WC predicts that Ba2AlIn3Se4Te4 [Pm] (remark: doubtful: it includes the strain energy of another functional's geometry) has an alloy formation enthalpy from the Cccm parent compounds BaAl2Se2Te2 and BaIn2Se2Te2 of 4.379 meV per atom.

HSE06 hybrid DFT gives Ba2Al3InSe4Te4 [Pm] (remark: doubtful: it includes the strain energy of another functional's geometry) an alloy formation enthalpy from the Cccm parent compounds BaAl2Se2Te2 and BaIn2Se2Te2 of 5.347 meV per atom.